Simulation summary

AgAlSe₂ (space group Amm2, No. 38) was studied in r2SCAN, where its formation energy equals -0.59 eV per atom.